formula	case	theory	remark	lower-bound log₁₀ uptake-rate ratio, TiN(100)/SiO2, at 250 °C	lower-bound log₁₀ uptake-rate ratio, TiN(100)/SiO2, at 400 °C	lower-bound log₁₀ uptake-rate ratio, TiN(100)/SiO2, at 550 °C	upper end of the estimated range of log10 of the TiN(100)-to-SiO2 uptake rate ratio at 250 °C	upper end of the estimated range of log10 of the TiN(100)-to-SiO2 uptake rate ratio at 400 °C	upper end of the estimated range of log10 of the TiN(100)-to-SiO2 uptake rate ratio at 550 °C
bare TiN(100) surface versus an amorphous SiO2 surface with 4.1 OH per nm²	initial uptake of MoOCl4 after the inhibitor butanethiol (100 Pa; a full layer wherever it stays), precursor at 10 Pa	transition-state theory on r²SCAN+rVV10 (no better than guessing on published processes)	this method missed its lab check on sticking probabilities; first steps on ideal surfaces, not a film's selectivity; one patch of a glass that a learned potential made; the limits are for a further step that takes 1 s or no time; the slab has a lower form; this approach missed its lab check on selectivity; uptake on TiN(100) is rough	-17.3	-16.4	-15.9	-11.8	-9.6	-8.0